First-principles data

When ordered ZnPbP0.5Sb0.5Bi [P1] is calculated with hybrid DFT (HSE06), the calculated band-gap energy is 0.00 eV.